[PBEsol+D3] NaSeO4 (space group P-1) (remark: doubtful: it includes the strain energy of another functional's geometry): enthalpy of formation = -0.72 eV atom⁻¹
[DFT-PBEsol] ordered W0.5Mo0.5Te2, nanosheet: DOS near E_F (about ±0.2 eV) = 0.204 states/eV per atom
[PET-OMAD-S (machine-learned potential)] In2ZrC (space group P6_3/mmc) (remark: doubtful: it relaxed to a cell whose proportions differ from the given one's by over 8%): V/N = 18.4 Å³ per atom
[DFT (r2SCAN)] Sc4BiSe3 (space group Cmmm): mass per unit volume = 5.906 g cm⁻³, average nearest-neighbor distance = 2.743 Å
[DFT (LDA)] Ti2SiPTe2 (space group P-4m2): V/N = 19.0 Å³ per atom
[DFT (LDA)] Pd4In (space group Imma) (remark: doubtful: it includes the strain energy of another functional's geometry): enthalpy of formation = -0.29 eV atom⁻¹
[SCAN] CuAu-type NbIr, uniaxial strain ε = +2% along [001]: DOS near E_F (about ±0.2 eV) = 0.807 states/eV per atom, ⟨v_F⟩ = 6.358 10⁵ m/s
[r2SCAN+D3(BJ)] C3Se2 (space group Cmce), lattice parameters set to C3S2 values: average nearest-neighbor distance = 1.443 Å, mean first-shell distance at the Se site = 1.697 Å
[r2SCAN+rVV10] Zr4NbN5 (space group R-3m) (remark: doubtful: it includes the strain energy of another functional's geometry): enthalpy of formation = -1.88 eV atom⁻¹
[DFT-PBEsol] barium vanadium trisulfide (space group Pm-3m), pressure: 4 GPa: a-axis length = 4.607 Å, mass per unit volume = 4.831 g cm⁻³, average nearest-neighbor distance = 2.494 Å, minimum distance from V to its nearest neighbors = 2.303 Å, largest V–ligand distance in the first coordination shell = 2.303 Å, dilatation ΔV/V = -4.082 % [measured: BaVS3 (hexagonal, P63/mmc) at ambient pressure: density = 4.28 g/cm³ (X-ray diffraction)]
[LAK] MgNbCo2 (space group Fm-3m): V/N = 14.5 Å³ per atom
[rVV10] C8H10ClN3O (space group P-1), pressure: 1 GPa (remark: without LO-TO splitting): highest-frequency Γ mode without LO–TO splitting = 3430 1/cm